acac ligand detachment from Ru(acac)3* to give Ru(acac)2* + acac* on Ru(0001) with Si preadsorbed at 12.6 × 10¹⁴ atoms/cm², 1.59 nm² cell, acac: acetylacetonate | r2SCAN+rVV10//rev-vdW-DF2 (remark: the same calculation in rev-vdW-DF2 missed its lab check on clean surfaces' barriers; the surface itself rearranges; an adsorbed state may be short-lived; the layer has a lower arrangement that the search missed; the search may have missed a lower arrangement of the layer; the path may rise further; only an estimate, as no saddle converged) | Ea from the adsorbed reactant: 0.64 eV
dissociation SiH3Cl* → SiH3* + Cl* on the mixed Ru/Si-terminated RuSi(110) surface (CsCl structure) precovered with 2.1 tmm per nm², 0.97 nm² cell, tmm: trimethylenemethane | r2SCAN+rVV10//rev-vdW-DF2 (remark: the same calculation in rev-vdW-DF2 missed its lab check on clean surfaces' barriers; it may split as it lands; the barrier may be too high, as the path starts above the reactants' lowest state; the path may rise further; only an estimate, as no saddle converged) | Ea from the adsorbed reactant: 0.76 eV